First-principles data

Crystal; System; Theory; Remark; min. harmonic freq. in the band [cm^-1]; ν̃_harm of the band's highest-wavenumber component [cm^-1]
low-cristobalite SiO2(101) (single-silanol coverage: 4.9 nm⁻²); "band of the bend of CH bonded to two C and Ru (mixed with the C-C stretch of CH bonded to two C and Ru; the 4th highest in wavenumber of 5 such; 2 modes per cell) at the reacting site before the step O-Ru(C5H5)* + HCOOH → O-Ru(O2CH)* + CpH (earlier: RuCp2 binds at O-H and loses Cp as CpH), lateral cell size 1.6 nm²"; r²SCAN+rVV10; such values missed their lab check in r2SCAN+rVV10; 990; 1011